First-principles data

Within r2SCAN, tetragonal AcOs2Si2 (No. 139) is found to have a calculated E_gap of 0.00 eV.

Within r2SCAN+rVV10, orthorhombic Ca2ZnBiSb (No. 36) is found to have an E_f of -0.88 eV atom⁻¹.

Within r2SCAN+rVV10, monoclinic Ni3Te2 (No. 12) is found to have a CIE 1976 lightness of 70, an a* coordinate in CIELAB color space of 2, a b* (CIELAB color) of 4 and a CIELAB chroma of 5.

Within r2SCAN, monoclinic Ac2AgSbO6 (No. 12) is found to have an energy separation between the two highest valence bands of 0.55 eV.